aqueous cleavage of the Si-C bond of Si(OH)3-CH2SiH3 (a cluster model of SiC or SiCO) by OH⁻ with N(CH3)4⁺, with 3 extra water molecules treated explicitly, 1 mol L⁻¹ preassembled etchant, via an associative pathway by ωB97M-V/SMD//B3LYP-D4 (remark: this method missed its lab check) => ΔG of the reactant complex vs. separated reactants (25 °C) -15.2 kJ mol⁻¹, Gibbs energy of activation Δ‡G for TS1 measured from the isolated reactants (formation of the Si-O bond, 25 °C) 44.8 kJ mol⁻¹, G$_{rel}$ of the intermediate (adduct, 25 °C, separated reactants as reference) 18.4 kJ mol⁻¹, Gibbs energy at 25 °C of the second transition state, where the Si–C bond is cleaved and hydrogen is transferred, referenced to infinitely separated reactants 89.1 kJ mol⁻¹, Gibbs free energy change from the separated reactants to the product complex at 25 °C -96.8 kJ mol⁻¹
InGaZnO$_{4}$ quenched into the amorphous state at 270 K ps⁻¹, Zn atom (neighbours O at 1.90, 2.01 and 2.06 Å; nearest metal Ga at 2.78 Å; 1.9 Å from the defect) at an O vacancy (charge +1; the missing O was bonded to 1 In and 3 Zn; nearest metals In at 1.6 Å, Zn at 1.9 Å, Zn at 2.3 Å, Zn at 2.4 Å and Ga at 3.6 Å) by DFT (r2SCAN) (remark: not checked against measurements; a learned potential made the glass; the isotropic part lacks core polarization; this form is never the stable one in HSE06) => ⁶⁷Zn isotropic hf coupling 140 MHz, smallest-magnitude principal value of the ⁶⁷Zn hyperfine tensor 132 MHz, ⁶⁷Zn hyperfine tensor eigenvalue of second-largest magnitude 135 MHz, largest-magnitude ⁶⁷Zn A-tensor principal component 153 MHz
amorphous HfO2 with 6.7 OH per nm², reaction O-H* + HfCl4 → O-HfCl3* + HCl at a full inhibitor layer of (dimethylamino)trimethylsilane (bound by SiMe3(NMe2) + H* → SiC3H9* + C2H7N; 2.5 per nm²), 1.19 nm² cell, gas at 10 Pa by transition-state theory on HSE06-D3(BJ)//r2SCAN+rVV10 (remark: not checked against measurements; one patch of a glass that a learned potential made; with estimated vibrations) => log10(net TOF / s⁻¹) at 150 °C, without competing reactions 1.0, log10(net TOF / s⁻¹) at 250 °C, without competing reactions 2.7, log10(net TOF / s⁻¹) at 350 °C, without competing reactions 2.1
two-atom system of uncharged Ga and Au in free space, most stable electronic state found within the spin-unrestricted approach by scalar-relativistic CCSD(T) (remark: unlike r2SCAN's) => net number of unpaired spins at a separation of 1.2 Å 0.00